With rev-vdW-DF2, we obtain for the reaction TiBr4* → TiBr3* + Br* on Al-terminated γ-TiAl(110) precovered with 6.6 C2H5 per nm² (1.37 nm² surface supercell) (remark: the barrier may be too high, as the path starts above the reactants' lowest state; the surface itself rearranges; the layer rearranges into a higher form than its reference, and a lower one may exist; may include a further rebuilding of the surface) a Ti-Br distance in the transition state (breaking bond) of 3.09 Å, a magnitude of the transition state's imaginary frequency (rigid slab) of 88 cm-1, a net Bader charge on the adsorbate in the transition state of -0.57 e and a zero-point correction to the forward barrier of -0.02 eV.